We ran optB88-vdW on rev-vdW-DF2 geometries on an ordered monolayer of the carboxylic acid C13H23F3O2 (R-COOH → RCOO* + H*, R = 12,12,12-trifluorododecyl, H* on a surface anion) on bare monoclinic HfO2(001) (2.53 molecules per nm², 2 per cell) (remark: not checked against measurements; the surface may rebuild to a lower form; includes a rearrangement of the surface) and found that its energy change per molecule on reaction of the gas with the uncoated surface (negative if energy is released) is -3.94 eV.

We ran transition-state theory with Eckart tunneling on CCSD(T)//ωB97X-D3(BJ) on the bimolecular gas-phase abstraction step GeH3 + ScBr3 → GeH3Br + ScBr2 (remark: not checked against measurements; in ωB97M-V at 300 °C it's limited by the products' separation, so only an upper bound; a lower saddle may exist; overstated, as the saddle lies below the reactants; its basis overbinds saddles with such heavy atoms, so the barrier is probably too low) and found that its decadic logarithm of the reaction rate constant in cm³ per molecule per second at 100 °C in the high-pressure limit is -23.1, its decadic logarithm of the reaction rate constant in cm³ per molecule per second at 200 °C in the high-pressure limit is -20.2, its decadic logarithm of the reaction rate constant in cm³ per molecule per second at 300 °C in the high-pressure limit is -18.3 and its decadic logarithm of the reaction rate constant in cm³ per molecule per second at 400 °C in the high-pressure limit is -17.0.

We ran PBEsol on r2SCAN geometries on one impact of a neutral 5 eV F atom on Si(100)-2×1 fully covered by F-Si-Si-F dimers (incident along the normal, aimed at a point 0.1 Å from the highest Si atom, on a line that passes 0.59 Å from F 1.5 Å above the top and 0.10 Å from Si at the top, slab at 0 K, at the moment of the greatest force on the projectile) (remark: not checked against measurements; one trajectory, not a mean) and found that its potential energy relative to the slab at rest and the projectile at infinity is -0.38 eV.

We ran DD-PBE0 on HSE06 geometries on the N_i-Si_Al associate in wurtzite AlN (P63mc) (charge -1, spin 1/2, about C1 symmetry, nucleus: Al with 4 N at 1.86 to 1.90 Å, 4.98 Å from the atom with the most spin) (remark: this charge is never the stable one) and found that its ²⁷Al quadrupolar coupling constant is 2.83 MHz and its Voronoi spin population of the atom is 0.007 electrons.

When Be_Ga in corundum-type Ga2O3 is calculated with HSE06 (remark: a further charge may be stable; not checked against measurements), the lowest stable defect charge state is -1 e.

When gaseous Mo(N(CH3)2)I3 is calculated with PBE0-D3(BJ)//ωB97X-D3(BJ) (remark: the singlet is spin-contaminated, so the true gap may be twice this), the singlet–triplet gap (E_S − E_T) is 30.0 kJ/mol.

We ran r2SCAN-D4/SMD//B3LYP-D4 with no outer waters on the aqueous conversion of [Bi(C10H12N2O8)(H2O)2]⁻ (dodecahedral, singlet, ligand bound by 2 amine N and 4 carboxyl O) to [Bi(C10H12N2O8)]⁻ (octahedral, singlet, ligand bound by 2 amine N and 4 carboxyl O) (balanced by liquid water; ligand, in any protonation state: ethylenediaminetetraacetate) (remark: not checked against measurements) and found that its standard ΔG at 25 °C is -12.7 kJ/mol.

When the reaction Co(EtCp)2(g) + 5 CH3OH(g) → Co(s) + 7 C2H4(g) + 5 HCHO(g) is calculated with optB88-vdW//rev-vdW-DF2 (remark: this method missed its lab check, putting depositions too far uphill), the reaction energy (electronic) is 7.28 eV, the Gibbs free energy of reaction at 200 °C and 1 bar partial pressure of each gas is 1.84 eV, the Gibbs free energy of reaction at 300 °C and 1 bar partial pressure of each gas is 0.89 eV and the Gibbs free energy of reaction at 400 °C and 1 bar partial pressure of each gas is -0.06 eV.

When the gas-phase adduct of RuF5 with SiH2Cl2 preceding the silylation step that forms Ru(SiHCl2)F4 and HF (quartet) is calculated with ωB97X-D3(BJ), the r_Ru–F (bond cleaved in the reaction) is 1.86 angstrom, the Ru-F Mayer bond order (bond broken by the reaction) is 0.76, the r_H–Si (bond cleaved in the reaction) is 1.46 angstrom, the H-Si Mayer bond order (bond broken by the reaction) is 0.95, the Ru–Si distance (bond formed in the reaction) is 3.51 angstrom and the ruthenium-silicon bond order from Mayer analysis for the bond that the reaction forms is 0.00.

When Si on Ga's site with added H near the interface of Si3N4 on the polar faces of GaN (0.8 Å into the GaN from interface 1, the Ga face, (0001), of GaN against Si3N4) is calculated with HISS (remark: one site in one model; its depth differs with its charge; not checked against measurements), the binding energy relative to an isolated H atom (positive if bound) with the Fermi level at the valence band maximum of GaN is 5.20 eV and the E_bind(H) (isolated-atom reference, exothermic positive, E_F at midgap of GaN) is 3.17 eV.

When Ta on Zr's site next to Y on Zr's site in monoclinic ZrO2 (P21/c) (charge -1, spin 1/2, about C1 symmetry, nucleus: Zr with 7 O at 2.01 to 2.31 Å, 3.93 Å from the atom with the most spin) is calculated with r2SCAN on HSE06 geometries (remark: hardly checked against measurements for such a metal; the isotropic part is numerically unsure by about 3 MHz; the isotropic part lacks core polarization; in a test radical the isotropic part was over 25% off the all-electron value), the ⁹¹Zr isotropic hyperfine coupling constant is 4.92 MHz.

When the reaction La-O + HCl → La-Cl + H-O of one molecule with one La-O bond in amorphous La2Hf2O7 network (at one 2.41 Å bond picked for a low transition state and for a low product, with the attacked La bonded to 6 O, and the leaving O to 1 Hf and 2 La at angles of 86° and 117° to the bond) is calculated with r2SCAN+rVV10 (remark: this method missed its lab check on reaction energies; a learned potential made the glass; other bonds change too; the search is unsure in glasses with a metal; the molecule falls apart with no barrier; the attacked bond doesn't fully break; the energy may include a settling of the glass), the net reaction energy E_rxn (reference: molecule in vacuum and empty glass matrix, negative values favorable) is -2.39 eV.